Computed values

NiAl (Pm-3m, No. 221), stretched along [210], otherwise unconstrained by r2SCAN (remark: past the first instability in r2SCAN) → distance between the Ni-Ni neighbours that the load stretches most (at 30% tensile strain) 3.793 Å, distance between the Ni-Ni neighbours that the load stretches most (at 32.5% tensile strain) 3.848 Å, distance between the Ni-Ni neighbours that the load stretches most (at 35% tensile strain) 3.904 Å, distance between the Ni-Ni neighbours that the load stretches most (at 37.5% tensile strain) 3.956 Å, distance between the Ni-Ni neighbours that the load stretches most (at 40% tensile strain) 4.010 Å, distance between the Ni-Ni neighbours that the load stretches most (at 42.5% tensile strain) 4.060 Å